According to HSE12+SOC, tetragonal Al₃PdIr₂ [P4/mmm, no. 123] (on the lattice of Ir2PdGa3) has a density of states within about 0.2 eV of the Fermi level of 0.132 states/eV per atom.
At the PBEsol level, Zr2Hf3Ir [R-3m] (on the lattice of Zr2Ti3Ir) shows a resistivity times mean free path, ρλ (along c) of 11.80 10⁻¹⁶ Ω m².
According to PET-MAD-S 1.6 (machine-learned potential), orthorhombic AlAuInSc [Pmmm, no. 47] (on the lattice of ScInGaAl) has a lowest optical phonon at the zone centre (negative if imaginary) of 52.66 cm⁻¹.
At the r2SCAN level, NiCu2 [I4/mmm] (-2.4% uniaxial strain along [110]) shows a lattice constant a of 2.480 Å, a lattice constant c of 10.73 Å, a density of 9.350 g/cm³, a mean distance to the nearest neighbour of 2.468 Å, a shortest distance from Cu to its first shell of neighbours of 2.468 Å and a longest distance from Cu to its first shell of neighbours of 2.559 Å.
At the PBEsol level, tetragonal Al₂Ga₄N₃As₃ [P-4m2, no. 115] shows a density of states within about 0.4 eV of the Fermi level of 0.156 states/eV per atom.
At the MS0 level, monoclinic InAgCu [Cc, no. 9] (remark: doubtful: the cell and its end members may not have kept one structure) shows an energy of mixing from Ag2In and Cu2In in the C2/c structure of 16.54 meV/atom.
At the HSE06 level, trigonal ThCu₂Sb₂ [P-3m1, no. 164] (remark: without LO-TO splitting) shows a top optical phonon of 194 cm-1.
At the HSE06 level, tetragonal Al₂CuAgS₄ [I-42m, no. 121] shows a theoretical band gap of 2.6 eV.